r²SCAN-D4/SMD//B3LYP-D4 with no outer waters run on aqueous conversion of [TaO(C2H4NO2)(OH)3]⁻ (distorted octahedral, singlet, ligand bound by 1 amine N and 1 carboxyl O) to [Ta(C2H4NO2)(OH)5]⁻ (pentagonal bipyramidal, singlet, ligand bound by 1 amine N and 1 carboxyl O), balanced by liquid water; ligand, in any protonation state: glycinate (remark: not checked against measurements) finished: standard Gibbs energy change at 25 °C = 14.8 kJ/mol
ωB97M-V/SMD//B3LYP-D4 with 12 explicit outer waters and a learned potential's vibrations run on aqueous conversion of [Mg(C2H6O7P2)(H2O)4] (octahedral, singlet, ligand bound by 2 phosphoryl O, protonated at alcohol O and phosphoryl O ×2) to [Mg(C2H6O7P2)(H2O)5] (octahedral, singlet, ligand bound by 1 phosphoryl O, protonated at alcohol O and phosphoryl O ×2), balanced by liquid water; ligand, in any protonation state: 1-hydroxyethane-1,1-diphosphonate (remark: not checked against measurements; unsure by about 10 kJ/mol) finished: standard Gibbs energy change at 25 °C = 10.0 kJ/mol
LC-ωPBE-D3(BJ)/SMD//B3LYP-D4 with no outer waters run on aqueous conversion of [In(C7H6N2)(OH)(H2O)4]²⁺ (octahedral, singlet, ligand bound by 1 ring N, protonated at ring N) to [In(C7H6N2)(OH)(H2O)3]²⁺ (trigonal bipyramidal, singlet, ligand bound by 1 ring N, protonated at ring N), balanced by liquid water; ligand, in any protonation state: benzimidazole (remark: not checked against measurements) finished: standard Gibbs energy change at 25 °C = 13.0 kJ/mol
ωB97M-V/SMD//B3LYP-D4 with no outer waters run on the aqueous conversion of [TeO(C2H4NO2)(OH)4]⁻ (octahedral, singlet, ligand bound by 1 amine N) to [TeO2(C2H4NO2)(OH)2]⁻ (octahedral, singlet, ligand bound by 1 amine N and 1 carboxyl O), balanced by liquid water; ligand, in any protonation state: glycinate (remark: not checked against measurements) finished: standard Gibbs energy change at 25 °C = 7.4 kJ/mol
LC-ωPBE-D3(BJ)/SMD//B3LYP-D4 with no outer waters run on aqueous conversion of [Zr(O2)(OH)2(H2O)2] (roughly trigonal prismatic, singlet, ligand bound by 2 O) to [Zr(HO2)(OH)3(H2O)] (octahedral, singlet, ligand bound by 1 O and 1 OH, protonated at coordinated O), balanced by liquid water; ligand, in any protonation state: peroxide (remark: not checked against measurements) finished: standard Gibbs energy change at 25 °C = 7.4 kJ/mol
PBE0-D3(BJ)/SMD//B3LYP-D4 with no outer waters run on aqueous conversion of [MoF3(OH)2(H2O)]⁻ (distorted octahedral, triplet) to [MoF3(OH)2]⁻ (trigonal bipyramidal, triplet), balanced by liquid water (remark: not checked against measurements) finished: standard Gibbs energy change at 25 °C = -1.4 kJ/mol
r²SCAN-D4/SMD//B3LYP-D4 with no outer waters run on aqueous conversion of [Ti(C6H11NO4)(OH)2] (distorted octahedral, singlet, ligand bound by 1 alcohol O, 1 alcohol OH, 1 amine N and 1 carboxyl O, protonated at coordinated alcohol O) to [Ti(C6H10NO4)(OH)] (trigonal bipyramidal, singlet, ligand bound by 2 alcohol O, 1 amine N and 1 carboxyl O), balanced by liquid water; ligand, in any protonation state: bicinate (remark: not checked against measurements) finished: standard Gibbs energy change at 25 °C = 4.5 kJ/mol
ωB97M-V/SMD//B3LYP-D4 with no outer waters run on aqueous conversion of [Cu(C2HO4)(H2O)2] (roughly seesaw, singlet, ligand bound by 2 carboxyl O, protonated at carboxyl O) to [Cu(C2HO4)(H2O)2] (T-shaped, singlet, ligand bound by 1 carboxyl O, protonated at carboxyl O), ligand, in any protonation state: oxalate (remark: not checked against measurements) finished: standard Gibbs energy change at 25 °C = 6.1 kJ/mol